compound  symmetry  case  functional  remark  electron effective mass [m_e]
monoclinic Ti2Al2O7  C2/c  -  PBEsol  -  2.43
monoclinic C4S6  P2_1/c  -1% biaxial strain in the (010) plane  r²SCAN+D3(BJ)  doubtful  1.67
orthorhombic Pb4BaSe5  Immm  -  SOGGA  -  0.28
rhombohedral Ag2LiPCl6  R3  -  r²SCAN-L  doubtful  2.07
tetragonal ordered CuGa0.5Al0.5S2  I-4  -  vdW-DF3-opt2  -  0.18
Ge6S3Se2Te  Cm  +2.4% biaxial strain in the (001) plane  PBEsol  doubtful: the gap is so narrow that the bands may be inverted  0.13
CsHBr2  I4/mcm  -  LDA  -  0.35
triclinic Se2S  P1  -1.2% biaxial strain in the (001) plane  r²SCAN+rVV10  -  0.36
trigonal Mg6SSeTe4  P3m1  +2.25% shear strain between [0001] and [11-20]  mBEEF  -  0.32
orthorhombic ordered RbO2I0.25Cl0.75  Imm2  -2% uniaxial strain along [010]  PBEsol  -  0.88
tetragonal Rb2GeClBr5  I4mm  -  r2SCAN  -  0.39
SrCaCu4O4  I-4m2  +2.25% shear strain between [100] and [001]  PBEsol  -  0.26